compound  system  theory  remark  core-level Cl 2p3/2 binding energy (from the vacuum level of the adsorbate-free surface, calibrated to one measured line) [eV]
pristine α-Al2O3(0001)  Cl atom (bonded to Mo, and to Al of the surface; one of 2 alike) of intact adsorbed MoOCl4, coverage 0.73 per nm²  PBEsol ΔSCF on r2SCAN+rVV10 geometries  its lab check passed, but had no case like this; partly dissociated, with a bond stretched by over 18%; a bond of the surface opens  204.43